DFT results

Within vdW-DF3-opt2, HfO2 in P-3m1 is found to have a magnetic moment of 0.0 μB per atom.